DFT results

| Compound | System | Method | Remark | Log10 of the forward rate constant in s⁻¹ (200 °C) | Log10 of the forward rate constant in s⁻¹ (300 °C) | Log10 of the forward rate constant in s⁻¹ (400 °C) | Log10 of the backward rate constant in s⁻¹ (300 °C, per site at unit coverages) |
|---|---|---|---|---|---|---|---|
| reaction Al(Me-amd)(CH3)* → Al(CH3)* + Me-amd* on Ru(0001) | Me-amd: N,N'-dimethylacetamidinate | harmonic transition-state theory on rev-vdW-DF2 | this method missed its lab check on barriers | 9.3 | 10.1 | 10.6 | 9.2 |
| Mo(C2H5)F2(ads) → Mo(C2H5)F(ads) + F(ads) on the Mo(110) surface | - | harmonic transition-state theory on rev-vdW-DF2 | this method missed its lab check on barriers; the saddle has no imaginary mode on a rigid slab | 8.4 | 9.2 | 9.8 | 5.4 |